| formula | system | method | remark | result |
|---|---|---|---|---|
| borophosphosilicate glass with three B and two P to 14 Si (modelled as Si28B6P4O75) | reaction Si-O + HCl → Si-Cl + H-O of one molecule with one Si-O bond, at one 1.6 Å bond picked as typical, with the attacked Si bonded to 4 O, and the leaving O to 2 Si at an angle of 138° to the bond | r2SCAN+rVV10 | the glass is a bond-switching model | zero-point correction to the energy of the molecule beside the bond before it reacts (relative to the free gas and the empty glass) 0.06 eV |
| amorphous phase of GeSe2 | reaction Se-Se + H2 → Se-H + H-Se of one molecule with one Se-Se bond, at one 2.31 Å bond picked for a low transition state and for a low product, with the attacked Se bonded to 1 Se and 1 Ge, and the leaving Se to 1 Se and 1 Ge at an angle of 100° to the bond | r2SCAN+rVV10 | a learned potential made the glass | zero-point correction to the energy of the molecule beside the bond before it reacts (relative to the free gas and the empty glass) 0.04 eV; zero-point correction to the reaction energy (from the free gas and the empty glass) 0.12 eV |
| amorphous phase of Al2SiO5 | reaction Si-O + H2 → Si-H + H-O of one molecule with one Si-O bond, one representative site: d(Si–O) = 1.62 Å, attacked Si neighbors 5 O, leaving O neighbors 1 Si + 2 Al, ∠Si–O–X = 93°, 132° from this bond | r2SCAN+rVV10 | a learned potential made the glass | zero-point correction to the energy of the molecule beside the bond before it reacts (relative to the free gas and the empty glass) 0.12 eV |
| FSG (SiOF) with 7 at.% F (modeled as Si36F8O68) | reaction Si-O + HBr → Si-Br + H-O of one molecule with one Si-O bond, one bond selected for low E_product, r = 1.63 Å, θ(Si–O–Si) = 128°, nearest neighbors of attacked Si: 4 O, of leaving O: 2 Si | r2SCAN+rVV10 | the glass is a bond-switching model | zero-point correction to the energy of the molecule beside the bond before it reacts (relative to the free gas and the empty glass) 0.05 eV; zero-point correction to the reaction energy (from the free gas and the empty glass) 0.13 eV |
| amorphous phase of ZnSnO3 | reaction Zn-O + NH3 → Zn-NH2 + H-O of one molecule with one Zn-O bond, site: one bond selected for low TS energy, length: 2.01 Å, attacked Zn neighbours: 4 O, leaving O neighbours: 2 Sn + 1 Zn, angles to the bond at O: 98°, 132° | r2SCAN+rVV10 | a learned potential made the glass; other bonds change too; the energy may include a settling of the glass | zero-point correction to the energy of the molecule beside the bond before it reacts (relative to the free gas and the empty glass) 0.15 eV; zero-point correction to the reaction energy (from the free gas and the empty glass) 0.13 eV |
| amorphous CaMgSi2O6 | reaction Si-O + HF → Si-F + H-O of one molecule with one Si-O bond, at one 1.6 Å bond picked for a low transition state, with the attacked Si bonded to 4 O, and the leaving O to 1 Si and 2 Ca at angles of 94° and 134° to the bond | r2SCAN+rVV10 | a learned potential made the glass; other bonds change too | zero-point correction to the energy of the molecule beside the bond before it reacts (relative to the free gas and the empty glass) 0.04 eV |
| OSG (SiCOH) with one methyl group per three Si atoms (modeled as Si30C10O55H30) | reaction Si-O + H2S → Si-SH + H-O of one molecule with one Si-O bond, site selected as typical, Si–O distance 1.62 Å, first shell of 4 O for the attacked Si and 2 Si for the leaving O, Si–O–Si = 137° | r2SCAN+rVV10 | the glass is a bond-switching model | zero-point correction to the energy of the molecule beside the bond before it reacts (relative to the free gas and the empty glass) 0.07 eV |
| amorphous TeO2 | reaction Te-O + H2O → Te-OH + H-O of one molecule with one Te-O bond, at one 2.13 Å bond picked as typical, with the attacked Te bonded to 4 O, and the leaving O to 2 Te at an angle of 132° to the bond | r2SCAN+rVV10 | a learned potential made the glass; other bonds change too | zero-point correction to the energy of the molecule beside the bond before it reacts (relative to the free gas and the empty glass) 0.10 eV; zero-point correction to the reaction energy (from the free gas and the empty glass) 0.07 eV |
| organosilicate glass (SiCOH) with 25% of its bridges as Si-CH2-Si (Si32C16O48H32 model) | reaction Si-C + HBr → Si-Br + H-C of one molecule with one Si-C bond, attack at the Si of one SiO2C2 unit, 1.87 Å bond picked for low saddle-point energy, leaving C attached to 2 H and 2 Si at 109°, 110° and 111° to this bond | r2SCAN+rVV10 | the glass is a bond-switching model | zero-point correction to the energy of the molecule beside the bond before it reacts (relative to the free gas and the empty glass) 0.05 eV; zero-point correction to the reaction energy (from the free gas and the empty glass) 0.17 eV |
| H-containing amorphous SiBCN (8 at.% H, simulated as Si₂₈B₂₄N₅₄C₈H₁₀) | reaction Si-C + CH3OH → Si-OCH3 + H-C of one molecule with one Si-C bond, attack on Si bonded to 3 N and 1 C, cleaving one 1.93 Å bond to C that carries 2 B and 2 Si, at 95°, 112° and 129° to that bond, site chosen for low TS energy | r2SCAN+rVV10 | the glass is a bond-switching model; this glass's gap and easiest reactions may be those of defects | zero-point correction to the energy of the molecule beside the bond before it reacts (relative to the free gas and the empty glass) 0.11 eV; zero-point correction to the transition-state energy (relative to the free gas and the empty glass) 0.07 eV |
| amorphous phase of Hf2Si2O5N2 | reaction Si-O + NH3 → Si-NH2 + H-O of one molecule with one Si-O bond, one typical site, d(Si–O) = 1.65 Å, attacked Si bound to 2 O + 2 N, leaving O to 1 Si + 2 Hf, ∠(attacked–leaving–neighbor) = 85°, 133° | r2SCAN+rVV10 | a learned potential made the glass; other bonds change too; includes a lasting rearrangement of the glass | zero-point correction to the energy of the molecule beside the bond before it reacts (relative to the free gas and the empty glass) 0.18 eV; zero-point correction to the reaction energy (from the free gas and the empty glass) 0.15 eV |
| hydrogenated a-Si containing 10 atomic percent hydrogen (represented by H12Si108) | reaction Si-H + CH3OH → Si-OCH3 + H2 of one molecule with one Si-H bond, one 1.5 Å Si–H bond picked for a low transition state, attacked Si bonded to H at 1.50 Å and Si at 2.35, 2.45 and 2.49 Å, leaving H bonded to 1 Si | r2SCAN+rVV10 | a learned potential made the glass; some cells of the glass have a lower form; counted from a lower form of the glass | zero-point correction to the energy of the molecule beside the bond before it reacts (relative to the free gas and the empty glass) 0.04 eV; zero-point correction to the reaction energy (from the free gas and the empty glass, with the by-product removed to the gas) -0.17 eV |